formula, space group, theory, G [GPa], Young's modulus [GPa]
Dy5Cd, "C2/m, monoclinic", DFT-r2SCAN, 26, 64
ordered In0.5Ga0.5N, "I-42d, tetragonal", DFT-r2SCAN, 79, 204
ordered GeTe0.8Se0.2, "I4/mmm, tetragonal", r2SCAN+rVV10, 45, 105
CsLi2BS3, Pnma, r2SCAN+rVV10, 13, 33